Computed values

Task: estimate the r2SCAN+rVV10 result for the reaction H2S → SH* + H* (dissociative adsorption) on pristine GaAs(110) surface (1.35 nm² simulation cell).
Answer: H–As distance for the bond formed in the reaction, in the product 1.51 Å and S–Ga distance for the bond formed in the reaction, in the product 2.23 Å